First-principles data

Q: What does dielectric-dependent PBE0 give for an a-SiO₁.₄₅N₀.₃₆ gate dielectric on GaN (remark: a learned potential made the glass)?
A: The calculated Eg (insulator) is 7.40 eV.

Task: estimate the dielectric-dependent PBE0 result for an a-Zr₀.₆Y₀.₄O₁.₈ gate dielectric on GaN (remark: a learned potential made the glass).
Answer: calculated Eg (insulator) 5.69 eV